When Hf1 O8 V3 (Immm, orthorhombic) is calculated with DFT-LDA (remark: doubtful: it includes the strain energy of another functional's geometry), the ΔE_mix vs. P42/mnm VO2 and P42/mnm HfO2 is 72.52 meV atom⁻¹.

When Hf1 O4 V1 (I4_1md, tetragonal) is calculated with SevenNet-0 (machine-learned potential) (remark: doubtful: the cell and its end members may not have kept one structure), the ΔE_mix vs. P42/mnm VO2 and P42/mnm HfO2 is 22.45 meV atom⁻¹.